At the AM05 level, the v_Al (q = 0) defect in Al2Mn2YC in P4/mmm (24-atom cell, from the pure elements) (remark: doubtful: it includes the strain energy of another functional's geometry) shows a formation enthalpy of 2.51 eV.

At the PBEsol level, neutral V<sub>Al</sub> (site 1 of 2) in Ti<sub>5</sub>CuAl<sub>4</sub> intermetallic in P4/mmm (40-atom cell, from the pure elements) shows a formation enthalpy of 2.93 eV.

According to MACE-MPA-0 (machine-learned potential), a neutral N interstitial in BaLaNO in Pmc21 (32-atom cell, from the pure elements) (remark: doubtful: it relaxed to a cell whose proportions differ from the given one's by over 8%) has a formation enthalpy of 0.01 eV.

At the HSE06+D3(BJ) level, neutral S<sub>i</sub> in In<sub>2</sub>SeS in P6<sub>3</sub>mc (48-atom cell, from the pure elements) (remark: doubtful: it includes the strain energy of another functional's geometry) shows a formation enthalpy of 1.38 eV.

According to PBEsol, neutral Mg<sub>Ag</sub> in Mg<sub>4</sub>Ag<sub>3</sub> intermetallic in R-3 (28-atom cell, Ag-rich) has a formation enthalpy of 0.95 eV.

At the SevenNet-l3i5 (machine-learned potential) level, neutral Fe<sub>Ni</sub> in FePtNi<sub>2</sub> intermetallic in I4/mmm (32-atom cell, from the pure elements) shows a formation enthalpy of 0.08 eV.

At the MS-PBEl level, neutral V<sub>Mo</sub> (next to 4 Mo and 4 Ta) in Ta<sub>5</sub>Mo<sub>3</sub> intermetallic in Pmm2 (32-atom cell, Mo-rich) (remark: doubtful: it includes the strain energy of another functional's geometry) shows a formation enthalpy of 3.89 eV.

According to PBEsol, neutral V<sub>Ni</sub> in yttrium nickel telluride Y<sub>5</sub>Ni<sub>2</sub>Te in Fmmm (32-atom cell, from the pure elements) (remark: doubtful: it relaxed to a cell whose proportions differ from the given one's by over 8%) has a formation enthalpy of 1.64 eV.

At the PET-OMAD-S+D3(BJ) (machine-learned potential) level, neutral S<sub>Sn</sub> (next to 4 S and 2 Se) in Sn<sub>4</sub>S<sub>3</sub>Se<sub>4</sub>Te in Pm (24-atom cell, from the pure elements) shows a formation enthalpy of 2.36 eV.

At the r2SCAN level, a neutral Li vacancy in K2Li2HfSe4 in C2/m (27-atom cell, from the pure elements) shows a formation enthalpy of 3.08 eV.

According to r2SCAN, a neutral Te vacancy in La5InTe4 in I4/m (30-atom cell, from the pure elements) has a formation enthalpy of 4.60 eV.

At the HSE06 level, a neutral In vacancy (10-fold site) in CaPd2In7 in I4/mmm (30-atom cell, from the pure elements) (remark: doubtful: it includes the strain energy of another functional's geometry) shows a formation enthalpy of 1.99 eV.

At the vdW-DF-cx level, neutral In<sub>Ir</sub> in magnesium iridium indium oxide Mg<sub>2</sub>IrInO<sub>6</sub> in R3 (40-atom cell, from the pure elements) (remark: not the ground state; doubtful: it includes the strain energy of another functional's geometry) shows a formation enthalpy of -1.53 eV.

At the HSE06 level, a neutral Zn vacancy in SrMg4Zn in Pmma (48-atom cell, from the pure elements) (remark: doubtful: it includes the strain energy of another functional's geometry) shows a formation enthalpy of 0.73 eV.

According to r2SCAN+D3(BJ), a neutral N vacancy in Ti4Si2CN in P-3m1 (32-atom cell, from the pure elements) (remark: doubtful) has a formation enthalpy of 4.65 eV.

At the r2SCAN level, neutral V<sub>La</sub> in CsCl-type LaIn (32-atom cell, In-rich) (remark: doubtful) shows a formation enthalpy of 0.80 eV.

At the SevenNet-l3i5 (machine-learned potential) level, neutral V<sub>Ir</sub> (next to 1 Co, 8 Ir and 3 Ni) in Ir<sub>6</sub>CoNi intermetallic in C2/m (32-atom cell, from the pure elements) shows a formation enthalpy of 1.69 eV.

According to r2SCAN, a neutral Se vacancy (site 2 of 2) in Sc4GeTeSe2 in P2/m (32-atom cell, from the pure elements) has a formation enthalpy of 4.37 eV.

According to rMS-RPBEl, neutral V<sub>Al</sub> in LaIrAl intermetallic in Pnma (24-atom cell, from the pure elements) (remark: doubtful: it includes the strain energy of another functional's geometry) has a formation enthalpy of 2.33 eV.

At the r2SCAN level, neutral V<sub>Ni</sub> in nickel hafnium germanide Ni<sub>2</sub>HfGe<sub>2</sub> in I4/mmm (25-atom cell, from the pure elements) shows a formation enthalpy of 0.31 eV.

At the PET-MAD-S 1.6 (machine-learned potential) level, neutral V<sub>Zn</sub> (site 1 of 4) in Ca<sub>3</sub>LaZn<sub>8</sub> intermetallic in P3 (36-atom cell, from the pure elements) shows a formation enthalpy of 1.55 eV.

At the vdW-DF3-opt2 level, neutral Rb<sub>i</sub> in Rb<sub>2</sub>CaCl<sub>2</sub>I<sub>2</sub> in I4/mmm (35-atom cell, from the pure elements) (remark: doubtful: it includes the strain energy of another functional's geometry) shows a formation enthalpy of 1.25 eV.

At the r2SCAN level, a neutral H interstitial in CrAsSe in P213 (24-atom cell, from the pure elements) shows a formation enthalpy of 1.09 eV.

According to r2SCAN+D3(BJ), neutral Ga<sub>In</sub> (site 2 of 5) in In<sub>5</sub>Ga<sub>3</sub>P<sub>6</sub>As<sub>2</sub> in Pm (32-atom cell, from the pure elements) has a formation enthalpy of -0.14 eV.